DFT results

Ti3CuAl8 [Imm2], neutral Ti vacancy (VTi) (site 2 of 3), 24-atom cell
functional: MS-PBEl
density of states N(E) averaged over approximately EF ± 0.4 eV: 0.474 states/eV per atom